Simulation summary

HSE06 ΔSCF predicts that a Hf atom (bonded to 6 O at 2.04 to 2.29 Å; 2.2 Å from the defect's centre; 1.4 Å into the monoclinic HfO2 from the interface) at an O vacancy (charge +1; spin moment 1 μB; 1.5 Å into the monoclinic HfO2 from the interface) in a stack of monoclinic-phase (001) HfO2 on top of a-SiO2 (remark: atoms' shifts narrowly missed their lab check; one small model of the interface; the mean of any spin-split line; the frozen core made Hf's shifts 21% too large in test molecules) has a core-level Hf 4f binding-energy shift (relative to the same atom without the defect) of -0.01 eV.
PBEsol ΔSCF on r2SCAN geometries predicts that Zr at the Hf position (Zr_Hf) in m-hafnium(IV) oxide (charge 0, atom: Hf with 7 O at 2.04 to 2.25 Å, 4.0 Å from the defect) (remark: such values missed their lab check, which had only other elements; the frozen core may make Hf's shifts 10 to 20% too large) has a core-level Hf 4f binding-energy shift (relative to the perfect crystal) of -0.01 eV.
LAK ΔSCF on r2SCAN geometries predicts that a Hf atom (bonded to 4 O at 1.94 to 2.08 Å and 1 F at 2.06 Å; bonded to the added F; 3.4 Å into the monoclinic HfO2(010) from the electrode's outer plane) at interstitial F (2.0 Å into the monoclinic HfO2(010) from the electrode's outer plane) in a stack of monoclinic HfO2(010) sandwiched between TiN(001) electrodes (remark: atoms' shifts narrowly missed their lab check; one small model of the interface; the stack has a lower, rebuilt form; includes a wider rearrangement of the stack; atoms move off their sites; without the defect, a final state screened by an electron from the metal, up to 1 eV under the poorly screened one; a final state screened by an electron from the metal, up to 1 eV under the poorly screened one; the frozen core made Hf's shifts 21% too large in test molecules) has a core-level Hf 4f binding-energy shift (relative to the same atom without the defect) of 1.00 eV.
PBEsol ΔSCF on HSE06 geometries gives a Hf atom (bonded to 7 O at 1.94 to 2.53 Å and 1 H at 2.01 Å; bonded to the added H; 1.5 Å into the orthorhombic Hf0.5Zr0.5O2 from the interface) at interstitial H (charge -1; 3.4 Å into the orthorhombic Hf0.5Zr0.5O2 from the interface) in a stack of orthorhombic Hf0.5Zr0.5O2(100) film on an amorphous SiO2 substrate (remark: atoms' shifts narrowly missed their lab check; one small model of the interface; the alloy is an ordered stand-in; the frozen core made Hf's shifts 21% too large in test molecules) a core-level Hf 4f binding-energy shift (relative to the mean line inside the orthorhombic Hf0.5Zr0.5O2 without the defect) of -0.48 eV, an initial-state part of the Hf 4f shift (relative to the mean line inside the orthorhombic Hf0.5Zr0.5O2 without the defect) of -0.44 eV and a final-state (screening) part of the Hf 4f shift (relative to the mean line inside the orthorhombic Hf0.5Zr0.5O2 without the defect) of -0.04 eV.
r2SCAN ΔSCF on HSE06 geometries gives a Hf atom (bonded to 6 O at 2.05 to 2.22 Å; 3.9 Å into the amorphous HfO2 from the SiO2/HfO2 interface nearest the channel's upper face) in a stack of HfO2/SiO2 on Si(001) (model 2) (remark: atoms' shifts narrowly missed their lab check; one small model of the interface; a final state kept from drawing electrons into an empty level; the frozen core made Hf's shifts 21% too large in test molecules) a core-level Hf 4f binding-energy shift (relative to the mean line inside the amorphous HfO2) of 0.01 eV.
HSE06 ΔSCF gives a Hf atom (bonded to 6 O at 2.01 to 2.11 Å; 6.9 Å into the amorphous HfO2 from the interface) in a stack of (001)Si/HfO2 structure (remark: atoms' shifts narrowly missed their lab check; one small model of the interface; the frozen core made Hf's shifts 21% too large in test molecules) a core-level Hf 4f binding-energy shift (relative to the mean line inside the amorphous HfO2) of -0.46 eV.
PBEsol ΔSCF on HSE06 geometries predicts that a Hf atom (bonded to 5 O at 2.01 to 2.35 Å and 2 As at 2.80 to 2.96 Å; 1.1 Å into the amorphous HfO2 from the interface) in a stack of HfO2 on (110)-oriented GaAs (remark: atoms' shifts narrowly missed their lab check; one small model of the interface; the frozen core made Hf's shifts 21% too large in test molecules) has a core-level Hf 4f binding-energy shift (relative to the mean line inside the amorphous HfO2) of -0.44 eV, an initial-state part of the Hf 4f shift (relative to the mean line inside the amorphous HfO2) of 0.17 eV and a final-state (screening) part of the Hf 4f shift (relative to the mean line inside the amorphous HfO2) of -0.61 eV.
PBEsol ΔSCF on HSE06 geometries predicts that a Hf atom (bonded to 5 O at 1.94 to 2.19 Å; 0.6 Å into the amorphous HfO2 from the interface) in a stack of amorphous HfO2 on amorphous InGaZn4O7 (remark: atoms' shifts narrowly missed their lab check; one small model of the interface; the frozen core made Hf's shifts 21% too large in test molecules) has a core-level Hf 4f binding-energy shift (relative to the mean line inside the amorphous HfO2) of -0.28 eV, an initial-state part of the Hf 4f shift (relative to the mean line inside the amorphous HfO2) of -0.33 eV and a final-state (screening) part of the Hf 4f shift (relative to the mean line inside the amorphous HfO2) of 0.05 eV.
HSE06 ΔSCF predicts that a Hf atom (bonded to 6 O at 1.90 to 2.28 Å; 2.0 Å from the defect's centre; 0.4 Å into the amorphous HfO2 from the interface) at an O vacancy (charge +2; 0.5 Å into the amorphous Al2O3 from the interface) in a stack of amorphous HfO2 on an amorphous Al2O3 substrate (remark: atoms' shifts narrowly missed their lab check; one small model of the interface; includes a wider rearrangement of the stack; the frozen core made Hf's shifts 21% too large in test molecules) has a core-level Hf 4f binding-energy shift (relative to the same atom without the defect) of 0.01 eV.
r2SCAN ΔSCF on HSE06 geometries gives a Hf atom (bonded to 8 O at 2.04 to 2.42 Å; 5.2 Å into the amorphous HfO2 from the interface) in a stack of amorphous HfO2 on amorphous In3GaZn2O8 (remark: atoms' shifts narrowly missed their lab check; one small model of the interface; the frozen core made Hf's shifts 21% too large in test molecules) a core-level Hf 4f binding-energy shift (relative to the mean line inside the amorphous HfO2) of -0.35 eV.
PBEsol ΔSCF on r2SCAN geometries gives a Hf–Zn defect pair (Hf_In–Zn_Ga) in indium gallium zinc oxide (P2/m) (Ga and Zn ordered in rows, charge 0, on the In site with 6 O at 2.17 to 2.23 Å, atom: Hf with 7 O at 2.07 to 2.35 Å, part of the defect) (remark: such values missed their lab check, which had only other elements; the frozen core may make Hf's shifts 10 to 20% too large) a core-level Hf 4f binding-energy shift (relative to Hf on Ga's site at charge +1) of -0.08 eV.
PBEsol ΔSCF on r2SCAN geometries predicts that Sb on Hf's site in HfZrO4 (Pc) (polar orthorhombic phase, Hf and Zr in alternate (001) planes, charge +1, atom: Hf with 7 O at 2.02 to 2.40 Å, 3.5 Å from the defect) (remark: such values missed their lab check, which had only other elements; the frozen core may make Hf's shifts 10 to 20% too large) has a core-level Hf 4f binding-energy shift (relative to the perfect crystal) of 0.18 eV.
r2SCAN ΔSCF on HSE06+D3(BJ) geometries predicts that a Hf atom (bonded to 5 O at 1.96 to 2.11 Å; 3.3 Å from the defect's centre; 2.1 Å into the amorphous HfO2 from the interface) at an O dangling bond (backed by one Hf) (charge +1; 2.4 Å into the amorphous HfO2 from the interface) in a stack of a-HfO2/1L-MoS2 heterostructure (remark: atoms' shifts narrowly missed their lab check; one small model of the interface; atoms move off their sites; the frozen core made Hf's shifts 21% too large in test molecules) has a core-level Hf 4f binding-energy shift (relative to the mean line inside the amorphous HfO2 without the defect) of -0.18 eV.
r2SCAN ΔSCF on HSE06 geometries predicts that a Hf atom (bonded to 7 O at 1.91 to 2.29 Å; 1.7 Å into the amorphous HfO2 from the interface) in a stack of HfO2 on Ge(001) (remark: atoms' shifts narrowly missed their lab check; one small model of the interface; the frozen core made Hf's shifts 21% too large in test molecules) has a core-level Hf 4f binding-energy shift (relative to the mean line inside the amorphous HfO2) of -0.46 eV.
HSE06 ΔSCF on HSE06+D3(BJ) geometries gives a Hf atom (bonded to 6 O at 1.95 to 2.43 Å; 2.0 Å from the defect's centre; 2.2 Å into the amorphous HfO2 from the interface) at an O dangling bond (backed by two Hf) (charge -1; 1.2 Å into the amorphous HfO2 from the interface) in a stack of amorphous HfO2 on monolayer WS2 (remark: atoms' shifts narrowly missed their lab check; one small model of the interface; the frozen core made Hf's shifts 21% too large in test molecules) a core-level Hf 4f binding-energy shift (relative to the same atom without the defect) of -0.59 eV.
PBEsol ΔSCF on HSE06 geometries gives a Hf atom (bonded to 7 O at 2.10 to 2.23 Å; 6.0 Å into the amorphous HfO2 from the interface) in a stack of amorphous HfO2 on an amorphous In2O3 substrate (remark: atoms' shifts narrowly missed their lab check; one small model of the interface; the frozen core made Hf's shifts 21% too large in test molecules) a core-level Hf 4f binding-energy shift (relative to the mean line inside the amorphous HfO2) of -0.05 eV, an initial-state part of the Hf 4f shift (relative to the mean line inside the amorphous HfO2) of -0.03 eV and a final-state (screening) part of the Hf 4f shift (relative to the mean line inside the amorphous HfO2) of -0.02 eV.
PBEsol ΔSCF on r2SCAN geometries predicts that a Hf atom (bonded to 7 O at 2.06 to 2.27 Å; 5.5 Å into the amorphous HfO2 from the electrode's outer plane) in a stack of a-HfO2 between platinum (111) contacts (remark: atoms' shifts narrowly missed their lab check; one small model of the interface; the stack has a lower, rebuilt form; the shift's zero is unsure by a few tenths of an eV; the frozen core made Hf's shifts 21% too large in test molecules) has a core-level Hf 4f binding-energy shift (relative to the mean line 3 to 5.5 Å from the metal in the amorphous HfO2) of -0.18 eV, an initial-state part of the Hf 4f shift (relative to the mean line 3 to 5.5 Å from the metal in the amorphous HfO2) of -0.23 eV and a final-state (screening) part of the Hf 4f shift (relative to the mean line 3 to 5.5 Å from the metal in the amorphous HfO2) of 0.05 eV.
PBEsol ΔSCF on r2SCAN geometries gives a Hf atom (bonded to 5 O at 2.00 to 2.28 Å and 1 N at 2.12 Å; bonded to the added N; 2.9 Å into the amorphous HfO2 from the electrode's outer plane) at interstitial N (2.1 Å into the amorphous HfO2 from the electrode's outer plane) in a stack of metal-insulator-metal stack of amorphous HfO2 and amorphous SiO2 with TiN(001) electrodes (oxygen excess of 1.7 nm⁻²) (remark: atoms' shifts narrowly missed their lab check; one small model of the interface; includes a wider rearrangement of the stack; without the defect, a final state screened by an electron from the metal, up to 1 eV under the poorly screened one; the frozen core made Hf's shifts 21% too large in test molecules) a core-level Hf 4f binding-energy shift (relative to the same atom without the defect) of -0.20 eV, an initial-state part of the Hf 4f shift (relative to the same atom without the defect) of -0.51 eV and a final-state (screening) part of the Hf 4f shift (relative to the same atom without the defect) of 0.31 eV.
HSE06 ΔSCF gives a Hf atom (bonded to 6 O at 1.97 to 2.38 Å; 3.5 Å into the amorphous Hf0.5Zr0.5O2 from the SiO2/Hf0.5Zr0.5O2 interface nearest the channel's lower face) in a stack of Hf0.5Zr0.5O2/SiO2 on Si(001) (remark: atoms' shifts narrowly missed their lab check; one small model of the interface; a final state kept from drawing electrons into an empty level; the frozen core made Hf's shifts 21% too large in test molecules) a core-level Hf 4f binding-energy shift (relative to the mean line inside the amorphous Hf0.5Zr0.5O2) of 0.15 eV.